Computed values

Crystal; Space group; Case; Method; Result
TaVN₂; Pmm2, No. 25; -; vdW-DF-cx; density of states within about 0.2 eV of the Fermi level 0.093 states/eV per atom
NaLiTaNbO₆; R3, No. 146; -; r²SCAN; calculated band gap 3.80 eV
Na₂CrFeF₆; C2/m, No. 12; -; PBE; volume 12.5 Å³/atom
VSnS₄; P3m1, No. 156; -1.5% biaxial strain parallel to (0001); PBE+D3(BJ); "lattice constant a 3.419 Å; lattice constant c 11.52 Å; density 4.244 g/cm³; mean distance to the nearest neighbour 2.456 Å; shortest distance from S to its first shell of neighbours 2.392 Å; longest distance from S to its first shell of neighbours 2.519 Å"
InAlP2; R3m; +1.2% uniaxial strain along [11-20]; r²SCAN+rVV10; volume 23.0 Å³/atom
tantalum pentoxide; Pbam, No. 55; under +1.2% shear between [100] and [010]; PET-OMat-S (machine-learned potential); "energy relative to the unstrained cell 0.149 meV/atom; shear stress 0.231 GPa"
Nb₂Ti₃N₅; Immm, No. 71; in the Hf₂Ti₃N₅ lattice; PBE; calculated band gap 0.00 eV
Ge₉Si; R3m, No. 160; -; PBE; energy of formation 0.02 eV/atom